At the DFT (LDA) level, TaMo3S6Se2 [Pm] (remark: doubtful) shows a N(E) within ~0.4 eV of EF of 0.256 states/eV per atom.

According to DFT-PBEsol, K substituting for Rb in RbFe2As2 [I4/mmm] (1 in 5) has a N(E) within ~0.4 eV of EF of 0.780 states/eV per atom, a spin polarisation near the Fermi level of -54.21 %, a total magnetic moment per cell of 7.056 μB and a highest spin magnetic moment among all atomic sites of 1.221 μB.

At the DFT (r2SCAN) level, the (010) surface plane of TaWGe2Si2 [Amm2] (film 7.0 angstroms in thickness) shows a work function φ of 4.28 eV.

At the DFT (LDA) level, YScAlN3 [P3m1] shows a calculated band-gap energy of 0.17 eV.

At the DFT (LDA) level, the (11-20) surface of HfNbCN [R3m] (9.6 Å film) shows a work function φ of 3.70 eV.

According to vdW-DF, the (100) surface plane of ordered Ge0.75Si0.25 [C2/m] (H-terminated 6.5 Å slab) has an IP of 4.83 eV.

At the rVV10 level, the (110) surface of ThGeO4 [I41/amd] (12.8 Å film) shows an electron affinity of 3.80 eV.

At the PET-OMat-S (machine-learned potential) level, ordered PtSi0.5Ge0.5 [Pmc21] shows a cell volume per atom of 16.1 A^3/atom.

At the HSE06@PBE level, a nanosheet of WSSe [R3m] (3-layer) (remark: doubtful) shows an IP of 3.95 eV.

According to DFT-PBE, a nanosheet of tetragonal FeTe [P4/nmm] (2-layer) has a N(E) within ~0.2 eV of EF of 0.641 states/eV per atom, a spin polarisation near the Fermi level of 8.66 % and a highest spin magnetic moment among all atomic sites of 1.982 μB.

At the DFT (r2SCAN) level, the (0001) surface of SnO2 [P3221] (8.4 Å film) shows a ⟨dNN⟩ of 1.948 Å, a vertical distance between the film's topmost and bottommost nuclei of 6.068 Å and a min. internuclear distance of 1.914 Å.

At the vdW-DF-cx level, Sc4AlInN6 [Cm] shows an effective mass of electrons of 0.40 m_0.

At the DFT (LDA) level, InGaSb2 [Cm] (remark: doubtful) shows a mean carrier speed at the Fermi energy of 8.883 10⁵ m/s.

According to DFT-PBE, the (001) surface plane of NiWO4 [P2/c] (film 9.9 angstroms in thickness) has a surface energy per unit area of 1.09 J/m^2.

At the DFT-PBEsol level, the (010) surface of Rb2S [Pnma] (5.0 Å film) shows a surface energy per unit area of 0.16 J/m^2.

According to DFT (r2SCAN), Cs3RbAs4O8 [Pm] has a mixing energy relative to RbAsO2 and CsAsO2 in the Pbcm structure of 4.178 meV atom⁻¹.